DFT results

Calculations on gaseous MoOI2 (name: diiodooxomolybdenum) with r2SCAN-D4//ωB97X-D3(BJ) (remark: the singlet is spin-contaminated, so the true gap is probably about twice this) yield an electronic energy of the singlet relative to the triplet of 0.18 eV.

Calculations on gaseous MoMeCl2⁺ (triplet, cation of: dichloro(methyl)molybdenum) with ωB97M-V//ωB97X-D3(BJ) (remark: the singlet is spin-contaminated, so the true gap is probably about twice this) yield an electronic energy of the singlet relative to the triplet of 0.32 eV.

Calculations on gaseous WF2Cl2 (name: dichlorodifluorotungsten) with B2GP-PLYP-D3(BJ)//ωB97X-D3(BJ) yield an electronic energy of the singlet relative to the triplet of 0.17 eV.

Calculations on gaseous RuF3⁺ (triplet, cation of: ruthenium trifluoride) with r2SCAN-D4//ωB97X-D3(BJ) (remark: the singlet is spin-contaminated, so the true gap is probably about twice this; a ground state's spin is unsure) yield an electronic energy of the singlet relative to the triplet of 0.27 eV.

With r2SCAN-D4//ωB97X-D3(BJ), we obtain for gaseous RuMeF3 (name: trifluoro(methyl)ruthenium) (remark: a ground state's spin is unsure) an electronic energy of the singlet relative to the triplet of 0.28 eV.

With r2SCAN-D4//ωB97X-D3(BJ), we obtain for gaseous RhHCl2 (name: dichlorohydridorhodium) (remark: a ground state's spin is unsure) an electronic energy of the singlet relative to the triplet of 0.27 eV.

Calculations on gaseous MoOCl(OMe) (name: chloro(methoxo)oxomolybdenum) with ωB97M-V//ωB97X-D3(BJ) (remark: the singlet is spin-contaminated, so the true gap may differ much) yield an electronic energy of the singlet relative to the triplet of 0.19 eV.

With r2SCAN-D4//ωB97X-D3(BJ), we obtain for gaseous Se(SiH3)⁺ (triplet, cation of: (silyl)selenium) (remark: the singlet is spin-contaminated, so the true gap is probably about twice this) an electronic energy of the singlet relative to the triplet of 0.35 eV.

With PBE0-D3(BJ)//ωB97X-D3(BJ), we obtain for gaseous ZrCpH (name: (cyclopentadienyl)hydridozirconium) (remark: the singlet is spin-contaminated, so the true gap is probably about twice this) an electronic energy of the singlet relative to the triplet of 0.15 eV.

With r2SCAN-D4//ωB97X-D3(BJ), we obtain for gaseous ZrI⁻ (triplet, anion of: zirconium monoiodide) (remark: the singlet is spin-contaminated, so the true gap is probably about twice this) an electronic energy of the singlet relative to the triplet of 0.23 eV.

With PBE0-D3(BJ)//ωB97X-D3(BJ), we obtain for gaseous Zn(NEtMe)⁺ (triplet, cation of: (ethylmethylamido)zinc) (remark: the singlet is spin-contaminated, so the true gap is probably about twice this; the ion is at best metastable) an electronic energy of the singlet relative to the triplet of 0.11 eV.

With PBE0-D3(BJ)//ωB97X-D3(BJ), we obtain for gaseous Bi(OMe) (name: methoxobismuth) (remark: the singlet is spin-contaminated, so the true gap is probably about twice this) an electronic energy of the singlet relative to the triplet of 0.29 eV.

Calculations on gaseous Nb(NtBu)(OH) (name: (tert-butylimido)(hydroxo)niobium) with r2SCAN-D4//ωB97X-D3(BJ) (remark: the singlet is spin-contaminated, so the true gap may differ much; a ground state's spin is unsure) yield an electronic energy of the singlet relative to the triplet of 0.13 eV.

With B2GP-PLYP-D3(BJ)//ωB97X-D3(BJ), we obtain for gaseous MoCl(CO)2⁻ (triplet, anion of: dicarbonylchloromolybdenum) (remark: the singlet is spin-contaminated, so the true gap may differ much) an electronic energy of the singlet relative to the triplet of 0.13 eV.

Calculations on gaseous Ni(dmap)⁺ (triplet, cation of: (1-dimethylamino-2-propoxo)nickel) with B2GP-PLYP-D3(BJ)//ωB97X-D3(BJ) (remark: the singlet is spin-contaminated, so the true gap may differ much) yield an electronic energy of the singlet relative to the triplet of 0.33 eV.

With ωB97M-V//ωB97X-D3(BJ), we obtain for gaseous ReH4⁺ (triplet, cation of: rhenium tetrahydride) (remark: the singlet is spin-contaminated, so the true gap is probably about twice this) an electronic energy of the singlet relative to the triplet of 0.47 eV.